First-principles data

formula & space group & system & method & remark & result \\
\hline
Bi$_2$CoBa & Cmcm & - & PET-OMat-S (machine-learned potential) & - & bulk modulus B$_0$ 45 GPa \\
TiInTe$_2$ & P4/mmm & - & SevenNet-0 (machine-learned potential) & - & C$_{44}$ 8.84 GPa; ν$_{VRH}$ 0.369 \\
NiK$_2$Cl$_5$ & I4mm & - & mTASK & - & largest single-site spin moment (m$_{max}$) 0.917 μB \\
PbCdK$_2$ & Cmcm & - & CAM-B3LYP & doubtful & calculated E$_{gap}$ 2.14 eV \\
wurtzite-derived BeSiN$_2$ & - & - & GGA-PBEsol & - & maximum first-shell bond length around nitrogen 1.776 angstrom \\
C7H9N & Fdd2 & at 2 GPa & HSE06+D3 & - & calculated E$_{gap}$ 5.25 eV \\
Al$_2$ZrN & Cmmm & - & HSE03 & doubtful & mean Fermi velocity ⟨v$_F$⟩ 6.363 10⁵ m/s \\
C$_3$H$_5$N$_9$ & P$\bar{1}$ & biaxially strained by -1.5% in the (001) plane & HSE06+D3 & - & calculated E$_{gap}$ 4.65 eV \\